r2SCAN (VASP, relaxed, k points: 4, spin orbit: False) predicts that In for Si in plane 4 (site 1, with 4 Si as neighbours) at a contact of amorphous Ti0.50Si0.50 on Si, sample 11 has a dopant segregation energy referenced to the bulk of -0.73 eV, an electron injection barrier shift of 0.356 eV and a dopant-induced volume change ΔV of 8.03 Å^3.